First-principles data

La2GeI2 [R-3m, No. 166], temperature: 900, bands: hse06, carriers: electrons, doping: 19 / strained cells' stresses (r2SCAN+D4) / input longitudinal modulus for the AMSET calculation 37 GPa
Sr3LuBi3 [P213, No. 198], temperature: 600, bands: hse06, carriers: electrons, doping: 19 / strained cells' stresses (r2SCAN+rVV10) / input longitudinal modulus for the AMSET calculation 66 GPa
PbBiTe4 [R-3m, No. 166], temperature: 600, bands: hse06, carriers: holes, doping: 19 / strained cells' stresses (r2SCAN+rVV10) / input longitudinal modulus for the AMSET calculation 53 GPa
Si2Te3 [P6122, No. 178] / strained cells' stresses (r2SCAN+rVV10) / input longitudinal modulus for the AMSET calculation 30 GPa
LuCuZnAsP [P3m1, No. 156], temperature: 900, bands: hse06, carriers: electrons, doping: 19 / strained cells' stresses (r2SCAN) / input longitudinal modulus for the AMSET calculation 161 GPa
TeSe2 [C2, No. 5] / strained cells' stresses (r2SCAN+rVV10) / input longitudinal modulus for the AMSET calculation 40 GPa
Sc5Pt2Au3PbSn2Bi2 [Imm2, No. 44], temperature: 300, bands: hse06, carriers: holes, doping: 19 / strained cells' stresses (r2SCAN) / input longitudinal modulus for the AMSET calculation 162 GPa
CaSb2Te4 [R-3m, No. 166], temperature: 600, bands: hse06, carriers: holes, doping: 19 / strained cells' stresses (r2SCAN+rVV10) / input longitudinal modulus for the AMSET calculation 59 GPa